Calculated properties

At the HSE06 on r2SCAN geometries level, a Ga atom (neighbours O at 1.85, 1.87 and 1.89 Å; H at 1.63 Å; nearest metal Ga at 2.81 Å; 1.63 Å from the defect) at an O vacancy holding one H (charge +1; as H on metal; the missing O was bonded to 1 Ga and 2 Zn; nearest metals Ga at 1.8 Å, Zn at 2.1 Å, Zn at 2.8 Å, In at 3.1 Å and Ga at 3.7 Å) in underdense amorphous InGaZnO4 of density 4.75 g/cm³ (remark: such values missed their lab check; a learned potential made the glass; the sign means little, as η is near 1) shows a C_Q(⁷¹Ga) of 18.5 MHz and a quadrupolar asymmetry of 0.92.